- intermetallic VPt3 [Pm-3m, cubic], +2% uniaxial strain along [111], other dimensions held: HSE calculated band gap 0.00 eV
- lead zinc telluride (PbZn3Te4) [R3m, rhombohedral]: r2SCAN+rVV10 hole mass (harmonic mean over directions) 0.419 m_e
- SSr3Te2 [I4/mmm, tetragonal]: SCAN+rVV10 formation energy -2.08 eV per atom
- cobalt aluminum oxide (CoAlO3) [R-3, rhombohedral], on the lattice of TiAlO3: PET-OMat-S (machine-learned potential) lowest optical phonon at the zone centre (negative if imaginary) 243.6 cm⁻¹
- Pb2SSe2Sn [P-3m1, trigonal], +2% biaxial strain in the (10-10) plane, other dimensions held: r²SCAN mean distance to the nearest neighbour 3.023 Å, shortest distance from Sn to its first shell of neighbours 3.034 Å, longest distance from Sn to its first shell of neighbours 3.064 Å
- Br2HfI4In2 [C2/m, monoclinic]: AM05 (remark: doubtful) hole mass (harmonic mean over directions) 0.857 m_e
- potassium tantalum oxide (KTaO3) [R-3, rhombohedral]: GGA-PBEsol energy relative to the Pm-3m structure 42.29 meV/atom
- Mo3Se4Te4W [P3m1, trigonal], +2.25% shear strain between [1-100] and [11-20]: optB88-vdW energy relative to the unstrained cell 2.060 meV/atom, shear stress 1.169 GPa
- NaLi2F3 [Immm]: AM05 elastic Debye temperature 486.8 K
- intermetallic RuIrNiAl3 [P4mm, tetragonal]: HSE calculated band gap 0.00 eV
- intermetallic Ru3Ir [P-6m2, hexagonal]: GGA-PBEsol density of states within about 0.2 eV of the Fermi level 0.753 states/eV per atom, mean Fermi velocity 6.122 10⁵ m/s, Drude plasma energy (mean over directions) 7.996 eV, Drude plasma energy (in the basal plane) 8.347 eV, Drude plasma energy (along c) 7.243 eV, resistivity times mean free path, ρλ (mean over directions) 5.239 10⁻¹⁶ Ω m²
- Pt4S5Se3 [Pm]: rVV10 volume 20.2 Å³ per atom
- beta-niobium hemicarbide [P-31m, trigonal]: r²SCAN density 7.795 g/cm³, mean distance to the nearest neighbour 2.188 Å, lattice constant a 5.432 Å, lattice constant c 4.948 Å, mean distance from the Nb site to its 3 nearest neighbours 2.194 Å [expt.: a = 5.417, c = 4.972 Å (hexagonal); Nb2C (Fe2N type, P63/mmc): density 7.8 g/cm³]
- titanium tungsten silicide (TiWSi) [P4/nmm, tetragonal], on the lattice of TiVSi: LDA density of states within about 0.2 eV of the Fermi level 0.491 states/eV per atom
- intermetallic PtNiAl2 [Fm-3m, cubic]: PET-OMAD-S (machine-learned potential) (remark: without LO-TO splitting) highest zone-center phonon frequency 317 cm⁻¹
- KY2NbO6 [C2/m], on the lattice of KLa2NbO6: HSE calculated band gap 5.31 eV